Simulation summary

Formula	Symmetry	Theory	net magnetization [Bohr magnetons per atom]
calcium hexaboride (CaB6)	Pm-3m	r²SCAN	0.00